r2SCAN+rVV10 predicts that a surface F atom (bonded to Ga, and to Mo of the adsorbate; level with the adsorbate-free surface's top heavy atom) beside reacted MoO2Cl2 (turned into Cl2FMoO2 (with F from the slab, on F and Ga)) on GaN(10-10), with one F on each top Ga and one H on each top N (adsorbate coverage of 1.01 per nm²) (remark: other products may be lower) has a length of the F–Ga bond of 1.80 Å and a F–Mo bond length to the adsorbate of 2.47 Å.